Computed values

crystal & symmetry & theory & ρ [g/cm^3] & formation energy with respect to competing phases [meV/atom] \\
\hline
trigonal Li3MnAl2NbO7 & P3m1 & r²SCAN+U & 4.40 & 49 \\